DFT results

Compound & Case & Method & Remark & Result \\
\hline
Be/Sn co-substituted wurtzite GaN with cation-site fractions of 8.33% Be and 8.33% Sn & zero pressure, one Ga₄₀Be₄Sn₄N₄₈ SQS, single-domain state & LDA & the same calculation in r2SCAN+rVV10 missed its lab check & piezoelectric charge constant d33 3.1 pm/V; piezoelectric charge constant d31 -1.6 pm/V; piezoelectric charge constant d15 -3.5 pm/V; effective thin-film piezoelectric constant d33,f, clamped in plane, along c 2.22 pm/V \\
wurtzite Al0.67Sc0.33N with Be on 6.25% of the cation sites and compensating vacancies on 2.08% of the N sites & stress-free, one quasi-random Al29Sc16Be3N47 cell, single domain & LDA & the same calculation in r2SCAN+rVV10 missed its lab check & piezoelectric charge constant d33 33.2 pm/V; piezoelectric charge constant d31 -11.7 pm/V; piezoelectric charge constant d15 -3.0 pm/V; effective thin-film piezoelectric constant d33,f, clamped in plane, along c 16.14 pm/V \\
wurtzite ZnO with Be on 4.17% of the cation sites & stress-free, one quasi-random Zn46Be2O48 cell, single domain & r2SCAN+rVV10 & this method missed its lab check & piezoelectric charge constant d33 11.7 pm/V; piezoelectric charge constant d31 -5.9 pm/V; piezoelectric charge constant d15 -13.5 pm/V; effective thin-film piezoelectric constant d33,f, clamped in plane, along c 5.67 pm/V \\
wurtzite ZnO with La on 12.5% of the cation sites and compensating vacancies on 6.25% of the cation sites & stress-free, one quasi-random Zn39La6O48 cell, single domain & PBEsol & the same calculation in r2SCAN+rVV10 missed its lab check; uncertain, as one strain is very soft & piezoelectric charge constant d33 15.9 pm/V; piezoelectric charge constant d31 -7.4 pm/V; piezoelectric charge constant d15 -16.9 pm/V \\
Si-doped wurtzite ZnO with Si on 4.17% of cation sites and charge-compensating vacancies on 4.17% of cation sites & zero pressure, one Zn₄₄Si₂O₄₈ SQS, single-domain state & LDA & the same calculation in r2SCAN+rVV10 missed its lab check & piezoelectric charge constant d33 11.7 pm/V; piezoelectric charge constant d31 -6.1 pm/V; piezoelectric charge constant d15 -14.0 pm/V; effective thin-film piezoelectric constant d33,f, clamped in plane, along c 5.87 pm/V \\
Be/Zr co-substituted wurtzite GaN with cation-site fractions of 8.33% Be and 8.33% Zr & zero pressure, one Ga₄₀Be₄Zr₄N₄₈ SQS, single-domain state & LDA & the same calculation in r2SCAN+rVV10 missed its lab check & piezoelectric charge constant d33 4.5 pm/V; piezoelectric charge constant d31 -2.1 pm/V; piezoelectric charge constant d15 -3.6 pm/V; effective thin-film piezoelectric constant d33,f, clamped in plane, along c 3.17 pm/V \\
Mg/Zr co-substituted wurtzite GaN with cation-site fractions of 4.17% Mg and 4.17% Zr & zero pressure, one Ga₄₄Mg₂Zr₂N₄₈ SQS, single-domain state & HSE06 & the same calculation in r2SCAN+rVV10 missed its lab check & piezoelectric charge constant d33 3.6 pm/V; piezoelectric charge constant d31 -1.7 pm/V; piezoelectric charge constant d15 -3.1 pm/V; effective thin-film piezoelectric constant d33,f, clamped in plane, along c 2.62 pm/V \\
Al,Nb-codoped polar orthorhombic HfO₂ (Pca2₁) with 12.5% Al and 12.5% Nb on the cation sites & mechanically free, single Hf₂₄Al₄Nb₄O₆₄ SQS, monodomain, long axis as 1, polarization as 3, sign of P taken from the fluorite reference & PBEsol & not checked against measurements; uncertain, as one strain is very soft & piezoelectric charge constant d33 -6.7 pm/V; piezoelectric charge constant d31 -20.2 pm/V; piezoelectric charge constant d32 -0.5 pm/V; piezoelectric charge constant d15 -17.6 pm/V; piezoelectric charge constant d24 0.9 pm/V \\
polar orthorhombic (Pca21) Hf0.5Zr0.5O2 with Er on 12.5% of the cation sites and compensating vacancies on 3.12% of the O sites & stress-free, one quasi-random Hf14Zr14Er4O62 cell, single domain, axis 1 the long one and 3 along the polarization as counted from fluorite & HSE06 & not checked against measurements; functionals disagree widely & piezoelectric charge constant d33 -0.3 pm/V; effective thin-film piezoelectric constant d33,f, clamped in plane, along c -0.92 pm/V \\
Mg/Ti co-substituted wurtzite AlN with cation-site fractions of 4.17% Mg and 4.17% Ti & zero pressure, one Al₄₄Mg₂Ti₂N₄₈ SQS, single-domain state & HSE06 & the same calculation in r2SCAN+rVV10 missed its lab check & piezoelectric charge constant d33 6.3 pm/V; piezoelectric charge constant d31 -2.5 pm/V; piezoelectric charge constant d15 -2.5 pm/V; effective thin-film piezoelectric constant d33,f, clamped in plane, along c 4.65 pm/V \\
w-Al₀.₇₅Sc₀.₂₅N:(Mg,O) with Mg substituting 2.08% of cations and O substituting 2.08% of anions & zero pressure, one Al₃₅Sc₁₂MgN₄₇O SQS, single-domain state & LDA & the same calculation in r2SCAN+rVV10 missed its lab check & piezoelectric charge constant d33 20.8 pm/V; piezoelectric charge constant d31 -7.6 pm/V; piezoelectric charge constant d15 -3.1 pm/V; effective thin-film piezoelectric constant d33,f, clamped in plane, along c 11.42 pm/V \\
Ga/Lu co-substituted wurtzite AlN with cation-site fractions of 8.33% Ga and 8.33% Lu & zero pressure, one Al₄₀Ga₄Lu₄N₄₈ SQS, single-domain state & r2SCAN+rVV10 & this method missed its lab check & piezoelectric charge constant d33 6.3 pm/V; piezoelectric charge constant d31 -2.6 pm/V; piezoelectric charge constant d15 -3.1 pm/V; effective thin-film piezoelectric constant d33,f, clamped in plane, along c 4.56 pm/V \\
Ca/Sn co-substituted wurtzite GaN with cation-site fractions of 16.7% Ca and 16.7% Sn & zero pressure, one Ga₃₂Ca₈Sn₈N₄₈ SQS, single-domain state & PBEsol & the same calculation in r2SCAN+rVV10 missed its lab check; the gap is narrow, which makes responses unsure & piezoelectric charge constant d33 7.1 pm/V; piezoelectric charge constant d31 -3.3 pm/V; piezoelectric charge constant d15 -5.3 pm/V; effective thin-film piezoelectric constant d33,f, clamped in plane, along c 4.50 pm/V \\
polar orthorhombic (Pca21) ZrO2 with Se on 1.56% of the anion sites & zero stress, Zr₃₂O₆₃Se supercell, single domain, axis 1 ∥ long axis, axis 3 ∥ P (fluorite reference) & r2SCAN+rVV10 & not checked against measurements & piezoelectric charge constant d33 -2.8 pm/V; piezoelectric charge constant d31 -2.5 pm/V; piezoelectric charge constant d32 -3.4 pm/V; piezoelectric charge constant d15 -3.1 pm/V; piezoelectric charge constant d24 9.2 pm/V; effective thin-film piezoelectric constant d33,f, clamped in plane, along c -4.73 pm/V \\
wurtzite Ga0.75Sc0.25N with La on 16.7% of the cation sites & stress-free, one quasi-random Ga28Sc12La8N48 cell, single domain & r2SCAN+rVV10 & this method missed its lab check & piezoelectric charge constant d33 15.7 pm/V; piezoelectric charge constant d31 -7.2 pm/V; piezoelectric charge constant d15 -8.9 pm/V; effective thin-film piezoelectric constant d33,f, clamped in plane, along c 8.10 pm/V \\
polar orthorhombic (Pca21) Hf₀.₅Zr₀.₅O₂ with Si on 9.38% of the cation sites & mechanically free, single Zr₁₅Hf₁₄Si₃O₆₄ SQS, monodomain, long axis as 1, polarization as 3, sign of P taken from the fluorite reference & PBEsol & not checked against measurements; uncertain, as one strain is very soft; functionals disagree widely & piezoelectric charge constant d33 -10.2 pm/V \\